Simulation summary

At the ωB97M-V//ωB97X-D3(BJ) level, the gas-phase protolysis ZnCl2 + (CH3)3CNH2 → Zn((CH3)3CNH)Cl + HCl shows a reaction enthalpy at 298 K of 101.6 kJ/mol, a Gibbs energy of reaction at 100 °C and 1 bar of 100.0 kJ/mol, a Gibbs energy of reaction at 200 °C and 1 bar of 100.0 kJ/mol, a Gibbs energy of reaction at 300 °C and 1 bar of 99.9 kJ/mol and a Gibbs energy of reaction at 400 °C and 1 bar of 99.8 kJ/mol.
At the rev-vdW-DF2 level, the conversion of adsorbed CH3OH to adsorbed CH2OH plus adsorbed hydrogen on Ir(211) covered beforehand by 1.6 hfac per nm² (1.82 nm² cell, hfac: hexafluoroacetylacetonate) (remark: this method missed its lab check on clean surfaces' barriers; any barrier to entering the layer is left out) shows an energy of the transition state relative to the gas-phase reactant of -0.96 eV.
At the rev-vdW-DF2 level, Al(N(CH3)2)2 adsorbed on Al/Co-terminated CoAl(110) precovered with 14.3 Al per nm² (in-plane cell area 0.91 nm²) (remark: this method missed its lab check on clean surfaces) shows a formation energy (against Al(s), CH4(g), NH3(g) and H2(g)) of 0.72 eV and a change in adsorption energy from the clean surface (positive if weaker) of -0.41 eV.
According to DFT-r2SCAN, a Ga atom (bonded to 4 O; 3.17 Å from the defect) at interstitial H (charge -1; as a hydroxyl; nearest metals In at 2.7 Å, In at 2.9 Å, Ga at 3.1 Å, Ga at 3.2 Å and In at 3.2 Å) in amorphous multicomponent oxide with In, Ga and Zn cations in a mole ratio of 1:2:1 (remark: such values missed their lab check; a learned potential made the glass; metals trap two of the electrons, and in HSE06 such forms are almost never as stable as charge +1; includes a lasting rearrangement of the glass) has a quadrupole coupling C_Q of ⁷¹Ga of 9.4 MHz and a field-gradient asymmetry η of 0.60.
At the r2SCAN+rVV10 level, the band of the rock of CH3 bonded to N (mixed with the antisymmetric N-C stretch of CH3 bonded to N; the 3rd highest in wavenumber of 3 such; one mode per cell) at the reacting site after the step SiMe3(NMe2) → SiMe3* + NMe2* on bare (0001) surface of β-Si3N4 (in-plane cell area of 1.5 nm²) (remark: not checked against measurements; the product may have lower forms) shows an infrared intensity (per cell, field normal to the surface) of 0.0 km/mol.
According to HSE06 on r2SCAN geometries, an extra Y atom in amorphous In2O3 (Fermi level at mid-gap) (remark: not checked against measurements; a learned potential made the glass) has a most stable charge state of 3 e.
At the r2SCAN ΔSCF on r2SCAN+rVV10 geometries level, a surface Ru atom (bonded to 9 Ru, and to C of the adsorbate; 0.1 Å above the adsorbate-free surface's top heavy atom) beside intact adsorbed Co(CO)3(NO) on bare Ru(0001) (coverage 0.99 per nm²) (remark: its lab check passed, but had no case like this; partly dissociated, with a bond stretched by over 18%) shows a core-level Ru 3d5/2 binding energy (from the Fermi level, calibrated to one measured line) of 279.72 eV, a core-level Ru 3d5/2 binding-energy shift (relative to the substrate's own line) of -0.28 eV, an initial-state part of the Ru 3d5/2 shift (relative to the substrate's own line) of -0.26 eV and a final-state (screening) part of the Ru 3d5/2 shift (relative to the substrate's own line) of -0.02 eV.
At the r2SCAN+rVV10 level, a short-circuit capacitor model of (001) Hf0.5Zr0.5O2 in the monoclinic P21/c structure, contacted on both sides by RuO2(100) with O termination (8 cation planes thick, ordered alloy, clamped to the polar phase's lattice, twofold axis a along the polar phase's long axis, rutile RuO2 strained to fit the film, abrupt single-domain model, at the wider of its two interfaces) (remark: not checked against measurements; the film reconstructed here) shows an areal density of contacts from the film's Hf to the electrode's O of 5.0 per nm², a shortest length of contacts from the film's Hf to the electrode's O of 2.10 Å, a mean length of contacts from the film's Hf to the electrode's O of 2.17 Å, an areal density of contacts from the film's Hf to the electrode's Ru of 7.6 per nm², a shortest length of contacts from the film's Hf to the electrode's Ru of 2.79 Å and a mean length of contacts from the film's Hf to the electrode's Ru of 3.34 Å.
According to rev-vdW-DF2//r2SCAN+rVV10, the reaction O-H* + BCl3 → O-BCl2* + HCl (first ligand exchange) on chlorinated α-Al2O3(0001) (5.1 nm⁻² terminal Cl, 5.1 nm⁻² bridging OH) (in-plane supercell area of 1.37 nm²) (remark: r2SCAN+rVV10 missed its lab check on barriers) has an activation barrier (from the adsorbed state) of 1.78 eV, a transition-state energy (relative to the separated reactants) of 1.57 eV and an overall barrier (largest rise from any state to a later one, desorption included) of 1.78 eV.
At the LAK on r2SCAN geometries level, an O atom (bonded to 3 Ga; 3.01 Å from the defect) at an O vacancy holding one H (charge +1; as H on metal; the missing O was bonded to 3 Ga; nearest metals Ga at 1.7 Å, Ga at 1.9 Å, Ga at 2.8 Å, Ga at 2.9 Å and Ga at 3.2 Å) in amorphous Ga2O3 (a-Ga2O3) (remark: such values missed their lab check; a learned potential made the glass) shows a quadrupole coupling C_Q of ¹⁷O of 5.30 MHz.
According to HISS, V_O with added Se near the a-Al2O3/a-InGaZnO4 interface (depth in a-InGaZnO4 = 0.2 Å, relative to interface 1) (remark: one site in one model; the glass itself may hold the carrier; its depth differs with its charge; the same calculation in HSE06 missed its lab check) has a transition level above valence band of amorphous InGaZnO4 (+2/0) of 2.88 eV.
At the rev-vdW-DF2 level, the surface reaction SiH3N(CH3)2* → SiH2N(CH3)2* + H* over NiSi(111) (Ni/Si termination) at an acac coverage of 1.9 per nm² (1.54 nm² cell, acac: acetylacetonate) (remark: this method missed its lab check on clean surfaces' barriers; the saddle has no imaginary mode on a rigid slab; it binds differently on the clean surface; the clean surface's cell may differ in width; the clean surface's value is doubtful) shows an energy of the transition state less that on the clean surface, both relative to the gas of 1.00 eV.
According to LDA on r2SCAN+rVV10 geometries, a short-circuited TiN(111)/Al0.67Sc0.33N(0001)/TiN(111) capacitor with a wurtzite film and Ti-terminated electrodes (8 cation planes thick, ordered alloy with zigzag chains of the rarer cation, rock-salt TiN strained to fit the film, single domain, with Al in place of the metal of the electrode's first plane at its top interface, polarized away from the top interface) (remark: not checked against measurements; the electrode is strained by up to 5.6%; an interface reacted) has an out-of-plane electric field in the film (negative if it opposes the polarization) of 6.0 MV/cm.
According to HSE06 on r2SCAN+rVV10 geometries, Hf0.5Zr0.5O2 in the monoclinic P21/c phase, La substituting on 6.25% of cation sites and Cl on 3.12% of anion sites (fully relaxed, single Hf15Zr15La2O62Cl2 SQS) (remark: not checked against measurements) has a calculated band gap (counting any defect levels) of 5.28 eV.
According to PBEsol on HSE06 geometries, B at the Al position neighboring Ga at the Al position in wurtzite AlN (charge state +1, total spin 1/2, approximate point group C1) has a net spin on all the Al atoms of 0.03 electrons, a net spin on all the B atoms of 0.00 electrons, a net spin on all the Ga atoms of 0.00 electrons and a net spin on all the N atoms of 0.97 electrons.
According to RPBE on r2SCAN geometries, Fe on Si's site in IrSi in Pnma (remark: not checked against measurements) has a solution energy (against bulk Fe and bulk Si) of 2.37 eV.